DFT (r2SCAN) gives the (111) surface of Ti3Sn (Pm-3m) (ending in Ti3Sn over Ti3Sn) a tensile surface stress averaged over directions of 2.3 N/m.
r2SCAN+rVV10 predicts that the (1 0 -1) BaSn2O4H2 surface (P2_1/m, no. 11) (outermost layer H (out of OH), subsurface O (out of OH) and H) has a tensile surface stress averaged over directions of 0.3 N/m.